1. MgTi3O6, (11-20) slab, about 8 Å thick (on the ordered crystal's own axes), with Se for the outermost O: r2SCAN meta-GGA ionization energy 5.28 eV
2. CaPtAl (Pbcm, orthorhombic), Pt_Ca⁰, 24-atom cell, from the pure elements: BEEF-vdW (remark: doubtful: it includes the strain energy of another functional's geometry) defect formation energy 0.67 eV
3. YSc3In2N6 (P-3m1, trigonal): HSE06 hybrid DFT calculated widest gap near the Fermi level 1.968 eV, calculated gap between filled and empty levels 1.968 eV
4. (11-20) ordered Sr0.5Ca0.5AuGa surface (P-3m1, trigonal), 9.1 Å film: r²SCAN+SOC density of states within about 0.2 eV of the Fermi level 0.544 states/eV per atom
5. AcSCl (F-43m, cubic): HISS calculated smallest direct gap 5.189 eV
6. CsKS (P4/nmm), (100) surface, 10.1 Å film: DFT-LDA electron affinity 1.48 eV
7. MnFe6Al5 (Cmmm, orthorhombic): HSE06 hybrid DFT calculated band gap 0.00 eV
8. (110) TiIrCuAl surface (F-43m, cubic), 6.4 Å film: r2SCAN meta-GGA density of states within about 0.2 eV of the Fermi level 0.711 states/eV per atom
9. BaCu2O2 (I4_1/amd, tetragonal), Rh_Cu, 1 in 12: vdW-DF2 calculated widest gap near the Fermi level 0.764 eV, calculated gap between filled and empty levels 0.000 eV
10. InSn5O3F3Br3 (P1, triclinic), far pair: DFT-LDA (remark: doubtful: it includes the strain energy of another functional's geometry) interaction energy of the pair (negative for attraction) -0.383 eV
11. TiPt (P4/mmm, tetragonal), V_Pt⁰, 32-atom cell: HSE06 hybrid DFT density of states within about 0.4 eV of the Fermi level 0.758 states/eV per atom
12. SrPt2CuSi2 (P-3m1, trigonal): MACE-MPA-0 (machine-learned potential) shear modulus (Hill average) 23.38 GPa, Young's modulus (Hill average) 65.05 GPa, elastic constant C11 180.2 GPa, elastic constant C12 114.3 GPa, elastic constant C13 53.69 GPa, elastic constant C33 129.3 GPa
13. Mg14NbBi (P-6m2, hexagonal), V_Mg⁰ (next to 1 Bi, 10 Mg and 1 Nb), 48-atom cell, from the pure elements: DFT-LDA (remark: doubtful: it includes the strain energy of another functional's geometry) defect formation energy 1.01 eV
14. ordered AlP0.4As0.4Sb0.2 (R3m, rhombohedral): GGA-PBEsol lowest optical phonon at the zone centre (negative if imaginary) 43.61 cm⁻¹
15. V3Ga2 (P4/mbm), (100) surface, 13.0 Å film: HSE06 hybrid DFT work function 4.29 eV
16. infinite-layer SrCuO2 (P4/mmm, tetragonal), Cr_Cu, 1 in 8: GGA-PBEsol density of states within about 0.4 eV of the Fermi level 0.262 states/eV per atom, spin polarisation near the Fermi level 38.32 %, net spin moment of the cell 2.93 μB
17. MgLaAgSi2 (I-4m2, tetragonal): r²SCAN+SOC density of states within about 0.2 eV of the Fermi level 0.418 states/eV per atom
18. Ca4Sb2S (I-42d, tetragonal), V_Ca⁰, 28-atom cell: r2SCAN meta-GGA (remark: doubtful) net spin moment of the cell 0.454 μB, largest spin moment on one atom 0.198 μB
19. Rh4Ni5, (100) film, about 8 Å thick ({110} on the underlying cubic axes): r2SCAN meta-GGA (remark: doubtful) work function 4.31 eV
20. Na2AcYSe4 (P2/m, monoclinic), Cd_Na (site 1 of 2), 1 in 8: r2SCAN meta-GGA lattice constant a 7.379 Å, lattice constant b 4.294 Å, lattice constant c 7.465 Å, mean distance from the doped site to its 6 nearest neighbours 2.934 Å, change in volume per atom -1.015 %
21. (001) Y4RhNi surface (C2/c, monoclinic), 7.6 Å film: HSE06 hybrid DFT work function 3.24 eV
22. PdPt3Ge2 (Pmc2_1, orthorhombic): GGA-PBEsol lowest optical phonon at the zone centre (negative if imaginary) 47.96 cm⁻¹
23. (10-10) KGdTe2 surface (R-3m, rhombohedral), 7.7 Å film: HSE06 hybrid DFT ionization energy 4.82 eV
24. La4Al2O (I4/mmm): HISS volume 29.0 Å³/atom